Calculated properties

Within r²SCAN, triclinic KCa2La2Fe2TiSbO12 (P-1, no. 2) is found to have a Wulff shape elongation of 1.08, a flatness of the Wulff polyhedron of 6.9, a relative area of the most exposed facet family in the Wulff construction of 80 %, a mean specific surface energy of the Wulff polyhedron of 0.31 J/m², a ΔE_f (5 nm particle) of -2.694 eV/atom and an ECS sphericity of 0.51.